DFT results

r2SCAN run on AuAg9In2 [Cmmm] finished: longest In bond length in the first coordination shell = 3.007 Å
PBE run on InGaSe2 [I222], biaxial ε∥ = -2%, (001) plane finished: longest In bond length in the first coordination shell = 3.390 Å, strain perpendicular to the (001) plane = 1.712 %
rev-vdW-DF2 run on InGaCl2Br2 [C2/m], -1% biaxial strain in the (100) plane finished: longest In bond length in the first coordination shell = 3.755 Å, strain perpendicular to the (100) plane = 1.032 %
PBE run on InCu7O4 [P2/m], ε_[001] = -1.5%, uniaxial finished: longest In bond length in the first coordination shell = 2.473 Å, strain averaged over the two transverse directions = 0.761 %
PBEsol run on In3GaP4 [Pmm2] finished: longest In bond length in the first coordination shell = 2.554 Å
PBEsol run on In5Sb4Bi [Imm2] finished: longest In bond length in the first coordination shell = 2.897 Å
PBE run on CuInTe2 [C2/m], -0.5% biaxial strain in the (100) plane finished: longest In bond length in the first coordination shell = 3.067 Å, strain perpendicular to the (100) plane = 0.565 %
PBEsol run on KInHf2Se6 [Amm2] finished: longest In bond length in the first coordination shell = 2.836 Å
PBE run on InSn [Cmme] finished: longest In bond length in the first coordination shell = 3.534 Å
PBEsol run on InAlSb2 [Pmn2_1], biaxial ε∥ = +0.75%, (100) plane finished: longest In bond length in the first coordination shell = 2.833 Å, strain perpendicular to the (100) plane = -0.510 %
PBEsol run on In2Ga3AlN6 [Cm], biaxial ε∥ = +0.75%, (100) plane finished: longest In bond length in the first coordination shell = 2.180 Å, strain perpendicular to the (100) plane = -0.371 %
r2SCAN run on PdAu2In3 [Cmmm], biaxial ε∥ = -2%, (100) plane finished: longest In bond length in the first coordination shell = 3.285 Å, strain perpendicular to the (100) plane = 1.976 %
PBEsol run on InGaAlP3 [Cm], ε_[010] = +1%, uniaxial finished: longest In bond length in the first coordination shell = 2.546 Å, strain averaged over the two transverse directions = -0.257 %
PBEsol run on InGa2Al2N5 [Cm], ε_[001] = +0.8%, uniaxial finished: longest In bond length in the first coordination shell = 2.143 Å, strain averaged over the two transverse directions = -0.284 %
PBE run on In5AlP6 [Pm], -2% biaxial strain in the (001) plane finished: longest In bond length in the first coordination shell = 2.582 Å, strain perpendicular to the (001) plane = 1.127 %
PBEsol run on In3GaP3As [Pmm2] finished: longest In bond length in the first coordination shell = 2.604 Å